The reaction Si-CH3 + HCl → Si-Cl + CH4 of one molecule with one Si-CH3 bond in hydrogenated amorphous silicon carbonitride (SiCN:H) with 39% H (modelled as Si36N22C28H54) (at one 1.87 Å bond picked for a low transition state, with the attacked Si bonded to 1 N and 3 C, and the leaving C to 3 H and 1 Si at angles of 111°, 111° and 112° to the bond) was studied in r2SCAN+rVV10 (remark: not checked against measurements; the glass is a bond-switching model), where its energy of the pre-reaction complex relative to the gas-phase molecule and the bare glass equals -0.28 eV.
The reaction Si-Si + NH3 → Si-NH2 + H-Si of one molecule with one Si-Si bond in hydrogenated amorphous silicon carbide (SiC:H) with 42% H (modelled as Si40C44H60) (at one 2.39 Å bond picked for a low transition state, with the attacked Si bonded to 2 C and 2 Si, and the leaving Si to 1 H, 2 C and 1 Si at angles of 98°, 116° and 116° to the bond) was studied in PBE0-D3(BJ) on r2SCAN+rVV10 geometries (remark: not checked against measurements; the glass is a bond-switching model), where its energy of the pre-reaction complex relative to the gas-phase molecule and the bare glass equals -0.08 eV.
Within r2SCAN on r2SCAN+rVV10 geometries, the reaction Si-O + H2S → Si-SH + H-O of one molecule with one Si-O bond in amorphous phase of SiO2 (representative scissile bond of 1.61 Å, attacked Si center 4-fold coordinated by O, departing O 2-fold by Si with a bond angle of 158°) (remark: not checked against measurements; a learned potential made the glass) is found to have an energy of the pre-reaction complex relative to the gas-phase molecule and the bare glass of -0.07 eV.
The reaction Si-O + H2O → Si-OH + H-O of one molecule with one Si-O bond in Si27C18O45H54 model of organosilicate glass (SiCOH) with a methyl-to-silicon ratio of 2:3 (representative scissile bond of 1.61 Å, attacked Si center 4-fold coordinated by O, departing O 2-fold by Si with a bond angle of 145°) was studied in r2SCAN+rVV10 (remark: not checked against measurements; the glass is a bond-switching model), where its energy of the pre-reaction complex relative to the gas-phase molecule and the bare glass equals -0.48 eV.